Q: What does DFT-r2SCAN give for the (10-17) facet of AcThN2 in R-3m?
A: The surface energy is 1.0 J/m².

Q: What does DFT-PBE give for the (001) surface of KLaIr4Ga4 in P4/mmm (another cut)?
A: The surface energy is 0.6 J/m².

Task: estimate the rev-vdW-DF2 result for the (01-12) facet of 2H-PbI2 in P-3m1.
Answer: surface energy 0.2 J/m²

Task: estimate the DFT-r2SCAN result for the (111) facet of ScNiSi3 in Cmmm (spin polarisation off).
Answer: surface energy 1.6 J/m²

Task: estimate the r²SCAN+rVV10 result for the (001) surface of BaPb(OH)4 in P2.
Answer: surface energy 0.2 J/m²

Q: What does DFT-r2SCAN give for the (201) surface of LiGaSi2N4 in Pm?
A: The surface energy is 1.9 J/m².

Q: What does r²SCAN+rVV10 give for the (10-10) facet of YCuTe2 in P63mc?
A: The surface energy is 0.5 J/m².

Task: estimate the DFT-PBE result for the (10-10) facet of AlB2-type BaGa2.
Answer: surface energy 0.8 J/m²

Q: What does DFT-r2SCAN give for the (010) surface of SrNiGa2 in Cmcm (no spin)?
A: The surface energy is 0.8 J/m².

Task: estimate the DFT-PBE result for the (0001) facet of LiLa2Ir3 in R-3m.
Answer: surface energy 1.1 J/m²

Task: estimate the DFT-r2SCAN result for the (10-11) surface of Hf2V3Os in R-3m.
Answer: surface energy 2.9 J/m²

Q: What does DFT-r2SCAN give for the (0001) facet of Hf2Pt5Au in P-62m?
A: The surface energy is 1.6 J/m².